Calculated properties

| crystal | case | functional | remark | ¹⁷O quadrupolar coupling constant C_Q [MHz] |
|---|---|---|---|---|
| amorphous In-Zn oxide (In:Zn = 1:3) | O atom (bonded to 1 In and 3 Zn; 3.98 Å from the defect) at an O vacancy (charge 0; the missing O was bonded to 2 In and 2 Zn; nearest metals In at 1.4 Å, Zn at 2.1 Å, In at 2.7 Å, Zn at 3.2 Å and Zn at 3.3 Å) | HSE06 on r2SCAN geometries | such values missed their lab check; a learned potential made the glass; includes a lasting rearrangement of the glass; the sign means little, as η is near 1 | -1.53 |
| low-density amorphous InGaZnO₄ (4.75 g/cm³) | O atom (bonded to 3 In and 1 Ga; 2.47 Å from the defect) at interstitial H (charge -1; as H on metal; nearest metals In at 1.9 Å, Zn at 1.9 Å, In at 2.3 Å, Ga at 3.1 Å and In at 3.3 Å) | LAK on r2SCAN geometries | such values missed their lab check; a learned potential made the glass; usually not the lowest form at this charge; includes a lasting rearrangement of the glass | -2.75 |